Sr₃Zn₃Cd₂InGa₆ in C2; PET-MAD-S 1.6 (machine-learned potential); transverse speed of sound in a polycrystal 2.319 km/s; elastic Debye temperature 274.0 K
HfSn₂SiO₈ in Immm; r2SCAN; transverse speed of sound in a polycrystal 3.817 km/s; elastic Debye temperature 568.5 K
Cr₃Mo₃Ge₂ in R32; SevenNet-l3i5 (machine-learned potential); transverse speed of sound in a polycrystal 2.824 km/s; elastic Debye temperature 395.4 K
Y₄P₂TeSe in C2/m; PET-MAD-S 1.6 (machine-learned potential); transverse speed of sound in a polycrystal 2.864 km/s; elastic Debye temperature 322.7 K
Zr₄SiGe₇ in Cm; r2SCAN; transverse speed of sound in a polycrystal 3.437 km/s; elastic Debye temperature 431.5 K
In₆Se₃S₅ in Cm; PET-MAD-S 1.6 (machine-learned potential); transverse speed of sound in a polycrystal 1.670 km/s; elastic Debye temperature 191.1 K
SrMgAlSi₃ in P3m1; PET-MAD-S 1.6 (machine-learned potential); transverse speed of sound in a polycrystal 2.985 km/s; elastic Debye temperature 363.5 K
Zr₂SeS in Pc; GFN1-xTB (tight binding); transverse speed of sound in a polycrystal 2.312 km/s; elastic Debye temperature 278.2 K
Zr₄Se₃S in C2; SevenNet-0+D3(BJ) (machine-learned potential); transverse speed of sound in a polycrystal 2.414 km/s; elastic Debye temperature 301.9 K
InGa₂AlP₂As₂ in Fmm2; HSE06; transverse speed of sound in a polycrystal 3.175 km/s; elastic Debye temperature 369.9 K
Y8Si3Ge5O28 in P1; r2SCAN (remark: doubtful: the cell isn't fully relaxed); transverse speed of sound in a polycrystal 3.644 km/s; elastic Debye temperature 519.8 K
Ti₆SnGePt in P-6; PET-OMat-S (machine-learned potential); transverse speed of sound in a polycrystal 2.632 km/s; elastic Debye temperature 338.3 K
ZrTaW4 in P63mc; r2SCAN; transverse speed of sound in a polycrystal 2.409 km/s; elastic Debye temperature 307.5 K
Pd₂Ge₂SeS in P2₁; PET-OMat-S (machine-learned potential); transverse speed of sound in a polycrystal 2.574 km/s; elastic Debye temperature 324.2 K
MgCdTaPd₉ in I4/mmm; MACE-MPA-0 (machine-learned potential); transverse speed of sound in a polycrystal 2.305 km/s; elastic Debye temperature 305.0 K
La₆Ni₄N₆SbP₃ in Amm2; PET-OMat-S (machine-learned potential); transverse speed of sound in a polycrystal 3.039 km/s; elastic Debye temperature 397.4 K